crystal  case  method  distance from the Pt atom to its nearest neighbour, As (charge 0) [Å]  displacement of the Pt atom from the lattice site (charge 0) [Å]  distance from the Pt atom to its nearest neighbour, As (charge -1) [Å]  displacement of the Pt atom from the lattice site (charge -1) [Å]
cubic boron arsenide  platinum-for-boron substitution  DD-RSH-CAM  2.29  0.22  2.29  0.17